NbWMoC3 in Cm / DFT (PBEsol) / intrinsic resistivity at 300 K 23.7 micro-ohm cm
InPt4Sr in F-43m / DFT (PBEsol) / intrinsic resistivity at 300 K 29.7 micro-ohm cm